## Cu$_3$BiSe$_4$ in P$\bar{4}$3m
v2-sregTM results
density of states within about 0.2 eV of the Fermi energy: 0.619 states/eV per atom

## PbHgS$_2$ in Amm2
rVV10 results
density of states within about 0.2 eV of the Fermi energy: 0.403 states/eV per atom
Fermi velocity averaged over the Fermi surface: 3.318 10⁵ m/s

## Sc$_2$TeSe in P$\bar{6}$m2, +4.5% uniaxial strain along [0001]
SG4 results
density of states within about 0.2 eV of the Fermi energy: 0.875 states/eV per atom
Fermi velocity averaged over the Fermi surface: 3.022 10⁵ m/s
total energy per atom referenced to zero strain: 9.459 meV atom⁻¹
σ (uniaxial, tension positive): 2.829 GPa

## SnTe in P4$_2$/mmc, on the lattice of PtTe
rev-vdW-DF2 results
remark: doubtful
density of states within about 0.2 eV of the Fermi energy: 0.528 states/eV per atom

## Ni$_3$Zn in P4/mmm
LDA results
density of states within about 0.2 eV of the Fermi energy: 1.368 states/eV per atom
Fermi velocity averaged over the Fermi surface: 2.131 10⁵ m/s
DOS spin polarization near E$_F$: -53.51 %
maximum local spin moment: 0.428 Bohr magnetons

## Ti$_6$SnSb$_2$ in P$\bar{6}$2m
vdW-DF-C09 results
remark: doubtful: the average over energy may be far from the value at the Fermi level itself, and can even change the other way
density of states within about 0.2 eV of the Fermi energy: 0.696 states/eV per atom

## ZrCu6Al in P4/mmm
rMS-RPBEl results
density of states within about 0.2 eV of the Fermi energy: 0.547 states/eV per atom

## SrAg$_2$PbGe in Imm2, on the lattice of SrAg2GaGe
r2SCAN results
density of states within about 0.2 eV of the Fermi energy: 0.292 states/eV per atom

## ThCr2Si2-type SrRh$_2$As$_2$, +1.2% uniaxial strain along [001]
PBEsol results
density of states within about 0.2 eV of the Fermi energy: 0.591 states/eV per atom
total energy per atom referenced to zero strain: 0.287 meV atom⁻¹
σ (uniaxial, tension positive): 0.592 GPa

## D019 Fe3Ga in P63/mmc, -0.8% uniaxial strain along [0001]
r2SCAN results
density of states within about 0.2 eV of the Fermi energy: 0.571 states/eV per atom
DOS spin polarization near E$_F$: -29.42 %
maximum local spin moment: 2.620 Bohr magnetons
total energy per atom referenced to zero strain: 0.681 meV atom⁻¹
σ (uniaxial, tension positive): -2.252 GPa
expt.: unstrained Fe3Ga (Fm-3m): ordered moment 2.18 μB (for Fe, 298 K, site D)

## TaNi$_2$Ga in Fm$\bar{3}$m
PBEsol results
density of states within about 0.2 eV of the Fermi energy: 0.548 states/eV per atom
Fermi velocity averaged over the Fermi surface: 3.641 10⁵ m/s
isotropically averaged Drude plasma energy: 4.064 eV
product of resistivity and electron mean free path, averaged over directions: 12.34 10⁻¹⁶ Ω m²

## Ir3Cu in R-3m
WC results
density of states within about 0.2 eV of the Fermi energy: 0.788 states/eV per atom
Fermi velocity averaged over the Fermi surface: 5.622 10⁵ m/s